LaMnSi2 in Cmcm, No. 63, (001) surface plane, 6.0 Å film by GGA-PBEsol -> average distance from each atom to its closest neighbor 2.523 Å, film thickness (nucleus to nucleus) 4.212 Å, shortest interatomic contact 2.302 Å
Ru2PtNi in P4mm, No. 99, (110) surface plane, 7.6 Å film by GGA-PBE -> average distance from each atom to its closest neighbor 2.539 Å, film thickness (nucleus to nucleus) 5.724 Å, shortest interatomic contact 2.506 Å
TiS2 in P-3m1, No. 164, isolated sheet, 3 layers by PBE+D3(BJ) -> average distance from each atom to its closest neighbor 2.412 Å, thickness between the outermost atoms 14.02 Å, mean interlayer distance 5.575 Å
α-Rh2O3, (0001) surface plane, 9.3 Å film by GGA-PBE -> average distance from each atom to its closest neighbor 1.987 Å, film thickness (nucleus to nucleus) 8.041 Å, shortest interatomic contact 1.923 Å
inverse Heusler Mn2CoSi, (110) surface plane, 7.9 Å film by GGA-PBE (remark: doubtful) -> average distance from each atom to its closest neighbor 2.374 Å, film thickness (nucleus to nucleus) 6.301 Å, shortest interatomic contact 2.329 Å
Te, slab model of the (001) surface, about 10 Å thick, with Se for the outermost Te by GGA-PBE -> average distance from each atom to its closest neighbor 2.788 Å, thickness between the outermost atoms 5.576 Å, nearest-neighbor distance between a substituted site and the rest of the film 2.788 Å
BiSb5Te9 in Cm, No. 8, isolated sheet, 2 layers by r2SCAN+D3(BJ) -> average distance from each atom to its closest neighbor 3.027 Å, thickness between the outermost atoms 17.86 Å, mean interlayer distance 10.41 Å
ordered In0.5Al0.5N in Pmn2_1, No. 31, (100) surface plane, 6.6 Å film by GGA-PBEsol -> average distance from each atom to its closest neighbor 1.898 Å, film thickness (nucleus to nucleus) 5.274 Å, shortest interatomic contact 1.790 Å
Li2PtGa in F-43m, No. 216, (110) surface plane, 8.5 Å film by GGA-PBEsol -> average distance from each atom to its closest neighbor 2.546 Å, film thickness (nucleus to nucleus) 7.180 Å, shortest interatomic contact 2.488 Å
orthorhombic perovskite SrZrO3 in Pnma, No. 62, (001) surface plane, 5.8 Å film by GGA-PBEsol -> average distance from each atom to its closest neighbor 2.079 Å, film thickness (nucleus to nucleus) 4.708 Å, shortest interatomic contact 1.932 Å
PtAu in R-3m, (11-20) surface, 5.6 Å film by GGA-PBEsol -> average distance from each atom to its closest neighbor 2.704 Å, film thickness (nucleus to nucleus) 4.193 Å, shortest interatomic contact 2.673 Å
SrLa in P-6m2, (11-20) surface, 9.6 Å film by GGA-PBEsol -> average distance from each atom to its closest neighbor 3.603 Å, film thickness (nucleus to nucleus) 8.502 Å, shortest interatomic contact 3.345 Å